DFT results

bare p(2×2) buckled-dimer (100) surface of germanium modified by adding 1.6 chlorine atoms per square nanometer, recoil ejection of Cl from the surface, kick along the outward normal to the Cl atom, which has 1 Cl-Ge bond to the surface and is outermost, 1.28 nm² cell at 0 K by r2SCAN molecular dynamics (remark: not checked against measurements) → outward kinetic energy left to the Cl once it has escaped (estimated after a recoil of 4.011 eV) 0.11 eV, outward kinetic energy left to the Cl once it has escaped (estimated after a recoil of 5.355 eV) 1.57 eV